DFT results

## reaction Ru(dmpd)2* + O* → Ru(CH3C(CH2)CHC(CH2)CH2)(dmpd)* + OH* on Ru(10-15), dmpd: 2,4-dimethylpentadienyl
RPBE//rev-vdW-DF2 results
remark: this method puts whole depositions too far uphill
ΔE_rxn (species adsorbed separately): -1.25 eV

## Ag2 Mg1 Zn1 (Fm3̄m)
HSE06 results
remark: not checked against measurements
AFS (sum of spin-up and spin-down): 34.9 Å⁻²
average carrier speed at the Fermi level: 15.8 ×10⁵ m/s
density of states at the Fermi level: 0.231 states/(eV atom)

## hexagonal SiC (4H, P6₃mc) with 1.3×10²¹ B atoms/cm³ occupying 2.78% of the Si positions, periodic array of neutral dopants, site beside 4 C (hexagonal), at the undoped r2SCAN lattice, site symmetry 3m
r2SCAN results
remark: not checked against measurements; another form is close in energy, and other methods may prefer it
avg. NN bond length at the B atom: 1.773 Å
shortest nearest-neighbour bond length at the boron atom: 1.754 Å
longest B nearest-neighbor bond length: 1.779 Å
off-site displacement of the boron atom: 0.02 Å
⟨dNN⟩ of the replaced atom in the pure host: 1.888 Å
mean normal strain (εxx + εyy + εzz)/3 on freeing the cell: -0.279 %

## P substituting for Ru at the coincidence interface of RuAl(110) with Ta-terminated WC-type TaN(0001), 1 solute per 1.51 nm², 6:10 surface unit cell match, twist angle 24.7°, TaN strain 1.6% and -0.5%
r2SCAN results
remark: not checked against measurements; an idealized interface, with no sites tried inside the TaN; a lower, rearranged form isn't counted; its electronic state is unsure; the host has moments that may be an artifact; the conductor would break within itself first
E_seg,FS (substitutional site in bulk RuAl, solute on the RuAl fracture surface, negative if favourable): -2.16 eV

## Ru1 Si1 (Pm3̄m), random distribution of ruthenium vacancies, 11.8 defects per 100 lattice sites, i.e. 24% of the Ru sublattice
r2SCAN on PBEsol geometries results
density of states at the Fermi level: 0.25 states/(eV atom)

## bare Mo(110), Mo(CO)6 adsorbed on a full inhibitor layer of 1,2,4-triazole (bound by triazole → C2H3N3*; 2.6 per nm²), 1.54 nm² cell, gas at 10 Pa
transition-state theory on optB88-vdW//r2SCAN+rVV10 results
remark: not checked against measurements; with estimated vibrations
log10(θ) at adsorption-desorption equilibrium for the intact molecule, 250 °C, reactions ignored: -6.8

## LaF₃(0001) facet, reaction La* + 3 F* + 2 SiCl4(g) → La vacancy + LaFCl2(g) + 2 SiFCl3(g) at a top La atom (originally bonded to 9 F), in-plane supercell area: 1.33 nm2
RPBE//r2SCAN+rVV10 results
remark: r2SCAN+rVV10 missed its lab check on which materials etch
overall reaction energy per removed atom: 2.29 eV

## ligand-exchange reaction [Ag(H₂O)₅]⁺ + C₃H₄N₂ → [Ag(C₃H₄N₂)(H₂O)₃]⁺ + 2 H₂O in aqueous solution, ligand, in any protonation state: pyrazole
DLPNO-CCSD(T)/CBS//B3LYP-D4 plus ωB97M-V/SMD solvation with no outer waters results
remark: the same calculation in ωB97M-V/SMD missed its lab check; the method's mean absolute error on like measurements is 9.5 log units; a structure keeps a stray imaginary mode
log10 of the association constant at 25 °C: 4.5

## HfSiO4 (I41/amd), Mo on Si's site
DD-RSH-CAM results
remark: less sure for a partly filled d or f shell; the carriers may be the host's own; a charge may not be stable
(3-/4-) CTL above the VBM: 7.89 eV
(3-/4-) CTL below the CBM: 0.97 eV

## gas-phase reaction [Al(NCO)3]2 → 2 Al(NCO)3
PBE0-D3(BJ) results
remark: not checked against measurements
ΔH_298K of dissociation: 193.0 kJ mol⁻¹
entropy of reaction at 298 K and 1 bar: 199 J/(mol K)

## amorphous mixed oxide of indium, gallium and zinc in the atomic proportions 1:3:6, O atom (neighbours Ga at 1.88 Å (which has 4 O), Ga at 1.89 Å (4 O), Ga at 2.30 Å (4 O); 5.26 Å from the defect) at an O vacancy holding one H (charge 0; as H on metal; the missing O was bonded to 1 Ga and 3 Zn; nearest metals Zn at 1.5 Å, Ga at 2.1 Å, Zn at 2.6 Å, Zn at 3.1 Å and Ga at 3.2 Å)
HSE06 on r2SCAN geometries results
remark: a learned potential made the glass; this form is never the stable one in HSE06
integrated s spin density within the atom's PAW sphere: 0.009 electrons
on-site p spin magnetisation within the PAW radius: 0.084 electrons

## an O vacancy with added 2 H near the interface of amorphous Al2O3 on amorphous InGa3Zn2O8, 1.2 Å into the amorphous Al2O3 from interface 1
HISS results
remark: one site in one model; the glass itself may hold the carrier; the passivant doesn't stay bonded at the defect; includes a wider rearrangement of the stack; its depth differs with its charge; the same calculation in HSE06 missed its lab check
+4/+2 trap level above the valence band edge of amorphous InGa₃Zn₂O₈: 3.12 eV

## amorphous Ta₂O₅ with 4.7 OH/nm², tetrakis(dimethylamido)hafnium adsorbed on a full inhibitor layer of aniline (bound by aniline + OH* → C6H6N* + H2O; 3.9 per nm²), 1.27 nm² periodic slab model
transition-state theory on ωB97M-V//r2SCAN+rVV10 results
remark: not checked against measurements; one patch of a glass that a learned potential made; the slab has a lower form; with estimated vibrations
Arrhenius activation energy of molecular desorption at 250 °C: 0.76 eV
log10 of the molecular desorption rate constant in s⁻¹ at 150 °C: 10.0
log10 of the molecular desorption rate constant in s⁻¹ at 250 °C: 11.8
log10 of the molecular desorption rate constant in s⁻¹ at 350 °C: 13.0

## amorphous mixed oxide of indium, gallium and zinc in the atomic proportions 2:1:2, Zn atom (neighbours O at 1.93, 1.94 and 2.12 Å; nearest metal In at 2.98 Å; 1.89 Å from the defect) at an O vacancy (charge +1; the missing O was bonded to 2 In, 1 Ga and 1 Zn; nearest metals Ga at 1.8 Å, Zn at 1.9 Å, In at 2.7 Å, In at 2.8 Å and Zn at 3.3 Å)
HSE06 on r2SCAN geometries results
remark: a learned potential made the glass; this form is never the stable one in HSE06
integrated s spin density within the atom's PAW sphere: 0.050 electrons
on-site p spin magnetisation within the PAW radius: 0.045 electrons
spin-up minus spin-down d occupation in the atom's PAW sphere: 0.003 electrons

## solid Os(C7H8)(C6H8) (C7H8 has SMILES Cc1ccccc1, C6H8 has SMILES C1=CCCC=C1), hypothetical molecular crystal, P1̄, primitive cell containing 2 f.u., structure prototype: the Ru analog
rev-vdW-DF2 results
remark: this method missed its lab check on differences between like compounds; this functional's sublimation energies depend on the pseudopotentials
magnitude of the static lattice energy (vibrations neglected): 104.2 kJ mol⁻¹
latent heat of sublimation at 298 K: 98.5 kJ mol⁻¹
rigid-molecule static sublimation energy (in-crystal molecular geometry): 106.5 kJ mol⁻¹
energy change on relaxing an isolated molecule from its crystal geometry: -2.4 kJ mol⁻¹

## benzene adsorbed on amorphous SiO2 with 4.1 F per nm², adsorbed without dissociation, 0.69/nm²
rev-vdW-DF2//r2SCAN+rVV10 results
remark: not checked against measurements; one small patch, and a learned potential made the glass; the surface is metastable, as it has a lower form
adsorption energy (negative if bound): -0.45 eV